1. Hf2MgC (space group P63/mmc), fixed MgTi2C cell: HSE06 mean density of states in a window of roughly ±0.2 eV centred on EF 0.517 states/eV per atom
2. IrPbRbH6 (space group P3m1): LDA calculated minimum direct energy gap 2.164 eV